Computed values

[PBEsol] Sc₃InAlN₅ (space group R3m, No. 160): mean electron effective mass = 0.43 m_e
[r2SCAN] Tl₆SiGeF₁₄ (space group Cmmm, No. 65): mean electron effective mass = 0.49 m_e
[rSCAN] Ge₃Hf₃N₈ (space group P-6, No. 174): mean electron effective mass = 0.33 m_e
[RPBE] Y2O3 (space group R-3c): mean electron effective mass = 0.50 m_e
[r²SCAN+rVV10] ordered W₀.₂₅Mo₀.₇₅Te₂ (space group P-6m2, No. 187), +3% [1-100] uniaxial strain (remark: doubtful): mean electron effective mass = 0.84 m_e
[PBE] ScLuTa₂O₈ (space group Imm2, No. 44): mean electron effective mass = 1.00 m_e
[PBE] ZnTeO₄ (space group Pnma, No. 62): mean electron effective mass = 0.36 m_e
[PBEsol] Ga₃P₂N (space group Cmc2₁, No. 36), +2.4% [001] uniaxial strain (remark: doubtful): mean electron effective mass = 0.12 m_e
[LDA] BaSrCa2Sn2 (space group Pmn21), +5.4% shear strain between [001] and [100] (remark: doubtful: the gap is so narrow that the bands may be inverted): mean electron effective mass = 0.18 m_e
[LDA] NaSbTe2 (space group R-3m): mean electron effective mass = 0.13 m_e
[r2SCAN] Cs2CdHgCl6 (space group Fm-3m): mean electron effective mass = 0.22 m_e
[PBEsol] Na₂MgC₂O₆ (space group R-3, No. 148), under 7.5 GPa: mean electron effective mass = 1.24 m_e
[r2SCAN] BaAl2HfO6 (space group I-42m): mean electron effective mass = 1.61 m_e
[PBE] Si₂As₃PO₁₄ (space group P1, No. 1), biaxially strained by +2% in the (001) plane: mean electron effective mass = 0.49 m_e
[PBE+D3(BJ)] β-Si3N4 (space group P63/m), -0.5% biaxial strain in the (10-10) plane: mean electron effective mass = 0.50 m_e; vs lab value: Si3N4 (amorphous): electron mass 0.5 m_e (film, approximate value)
[PBE] HfGeO₄ (space group Cmmm, No. 65): mean electron effective mass = 0.31 m_e
[PBE] NaLaHf₂O₆ (space group Amm2, No. 38): mean electron effective mass = 1.00 m_e
[PBE] PbCd4Se5 (space group Imm2), -0.75% biaxial strain in the (010) plane: mean electron effective mass = 0.64 m_e
[LDA] LuTaO₄ (space group Cmmm, No. 65) (remark: doubtful): mean electron effective mass = 0.86 m_e
[LDA] TiSnS₄ (space group P3m1, No. 156) (remark: doubtful: the gap is so narrow that the bands may be inverted): mean electron effective mass = 0.74 m_e
[PBEsol] Sr₂BN₂Br (space group R-3m, No. 166), -3% equibiaxial strain in (0001), other strain components zero: mean electron effective mass = 0.36 m_e
[PBE] ZrSi₅N₈ (space group I-4, No. 82): mean electron effective mass = 1.03 m_e
[LDA] Li₃Hg₂SbO₆ (space group C2/m, No. 12): mean electron effective mass = 0.31 m_e
[revPBE] SnGe4S5 (space group R3m): mean electron effective mass = 0.43 m_e